Calculated properties

formula & case & theory & remark & result \\
\hline
bare Ru(0001) & reaction Ru(EtCp)2 → C14H17Ru* + H* (by C-H scission; Ru(EtCp)2 = bis(ethylcyclopentadienyl)ruthenium) at a full inhibitor layer of CF3COOH (bound by CF3COOH → C2O2F3* + ½ H2; 6.3 per nm²), 1.57 nm² cell, gas at 10 Pa & transition-state theory on optB88-vdW//r2SCAN+rVV10 & not checked against measurements; from a constrained structure, not a true saddle; the inhibitors move aside, over an unknown barrier; with estimated vibrations & activation energy for reaction out of the adsorbed state from the Arrhenius equation at 250 °C 4.52 eV; log10 of the forward rate constant from the adsorbed state (s⁻¹) at 250 °C -30.7; log10 γ (γ = reaction probability per collision) at 250 °C -39.6 \\
β-ZrF4(100) with one added ZrF4 unit & reaction Zr* + 4 F* + PMe3(g) → ZrF4(PMe3)(g) at the added Zr atom (originally bonded to 6 F), 1.54 nm² cell & HSE06-D3(BJ)//r2SCAN+rVV10 & not checked against measurements & overall energy of reaction per atom etched 0.72 eV \\
In-site-doped InP (F-43m) with 3.1×10²⁰ Be atoms per cm³ (1.56% of that sublattice) & periodic array of neutral dopants, at the undoped r2SCAN+rVV10 lattice, no spin-orbit coupling & TASK on r2SCAN geometries & not checked against measurements & valence band maximum minus Fermi energy for the pristine crystal with an equal number of holes in the rigid-band picture 0.116 eV; rigid-band density of states at the Fermi level of the undoped host at the same hole concentration 4e+21 per eV per cm³ \\
beta-Ga$_{2}$O$_{3}$ & point defect Cu$_{\mathrm{Ga}}$, in its lowest form at each charge & r2SCAN meta-GGA & one charge would lose its carrier to a band; not checked against measurements & ε(+/0) − E$_{v}$ -0.13 eV; rate of change with pressure of E$_{T}$ − E$_{V}$ for the (+1/0) level -1 meV/GPa; shift per unit pressure of the (+1/0) trap depth measured from the conduction band edge, E$_{C}$ − E$_{T}$ 46 meV/GPa \\
rearranged amorphous SiO$_{2}$ with free OH groups after adsorption of 4.1 HCl/nm² & removal of one surface atom as SiCl4(g), 1.45 nm² cell & r2SCAN+rVV10 & not checked against measurements; a rebuilt layer, which a real surface needn't reach; an upper bound; one patch of a glass that a learned potential made & ΔE$_{rem}$ (minimum over sites found, any ligands supplied by the surface) 5.96 eV \\
the reaction SiHF2* → SiHF* + F* on Si-terminated tetragonal WSi2(112) & - & optB88-vdW//rev-vdW-DF2 & the same calculation in rev-vdW-DF2 missed its lab check; the surface itself rearranges; no saddle, as the path falls straight to the products & barrier along the proposed path, relative to the adsorbed reactant 0.37 eV \\
amorphous phase of In-Ga-Zn-O with 2:1:2 cation stoichiometry & In atom (neighbours O at 2.10, 2.11, 2.12, 2.16 and 2.32 Å; nearest metal Zn at 3.07 Å), defect-free, quenched sample 1 & r2SCAN meta-GGA & not checked against measurements; a learned potential made the glass & initial-state ΔBE(In 1s) vs. the In mean in the defect-free film -0.18 eV \\
N in place of one Sc atom 2.6 Å below the Al/Sc-terminated Al3Sc(111) surface & N relaxes off the site & RPBE on rescaled rev-vdW-DF2 geometries & the same calculation in rev-vdW-DF2 missed its lab check on pure metals & E$_{form}$(N_Sc) with respect to NH$_{3}$(g) − 3/2 H$_{2}$(g) and solid Sc 2.49 eV; energy of segregation from the corresponding site 4.9 Å deep to this site (negative if favorable) -0.21 eV \\